First-principles data

| Formula | Space group | Case | Functional | Remark | γ_surf [J/m²] |
|---|---|---|---|---|---|
| Pd3Au | I4/mmm | (100) surface, 7.9 Å film | r2SCAN meta-GGA | - | 1.6 |
| Co2NiGa3(10-10) | P-3m1 | 7.0 Å thick film | SevenNet-0 (machine-learned potential) | - | 1.4 |
| LaBi2Sb2(100) | Cmcm | 9.0 Å thick film | mBEEF | doubtful: it includes the strain energy of another functional's geometry | 0.5 |
| CaCoSi | P4/nmm | (100) surface, 17.4 Å film | DFT-LDA | doubtful: it includes the strain energy of another functional's geometry | 1.5 |
| MgZn2SSe2(100) | I-4m2 | 9.9 Å thick film | HSE06 hybrid DFT | - | 0.4 |
| SrRh2Sn2 | I4/mmm | (100) surface, 8.8 Å film | HISS | doubtful: it includes the strain energy of another functional's geometry | 1.2 |
| K2S2O5(010) | P21/m | 12.3 Å thick film | SevenNet-l3i5 (machine-learned potential) | - | 0.3 |
| MgCd4Te5(11-20) | R3m | 4.6 Å thick film | MACE-MPA-0+D3(BJ) (machine-learned potential) | - | 0.3 |
| Zr6B2CS3 | C2/m | (100) surface, 7.5 Å film | r2SCAN meta-GGA | - | 1.3 |
| Zn2GeTe4 | I-42m | (101) surface, 21.3 Å film | HSEsol | doubtful: it includes the strain energy of another functional's geometry | 0.3 |
| HfMo2Ga2(101) | P4/mbm | 10.6 Å thick film | PET-MAD-S 1.6 (machine-learned potential) | - | 2.5 |
| Mg2ZnSi(010) | Amm2 | 9.7 Å thick film | PET-OMAD-S (machine-learned potential) | - | 0.9 |
| Sr2Ta2O7(110) | C2/m | 16.7 Å thick film | MACE-MPA-0 (machine-learned potential) | - | 0.6 |
| InAl4As4Sb(11-20) | R3m | 4.1 Å thick film | r²SCAN+SOC | doubtful: it includes the strain energy of another functional's geometry | 0.6 |
| Fe4Ni(10-11) | R-3m | 6.3 Å thick film | EAM (force field) | - | 1.6 |
| Pt5PdCu6(001) | P2/m | 13.0 Å thick film | vdW-DF2 | doubtful: it includes the strain energy of another functional's geometry | 0.8 |